DFT results

Neutral antisite selenium on the silver sublattice (Se_{Ag}) (site 2 of 2) in orthorhombic Ag2K2Se4Ti (C222) (36-atom host supercell, chemical potentials taken from the elemental phases) was studied in PBEsol, where its defect formation energy equals 1.81 eV.
tetragonal MnTa3 (110) (P4/mmm) (slab thickness = 6.6 Å) was studied in r2SCAN, where its surface energy equals 2.99 J/m2.